molybdenum (Mo) (space group Im-3m, no. 229), Cu-O pair (Cu on Mo's site and interstitial O), 108-site supercell, 2.66 Å apart, sharing no host neighbours, O beside 5 Mo by r²SCAN -> shortest O-Mo distance 1.93 Å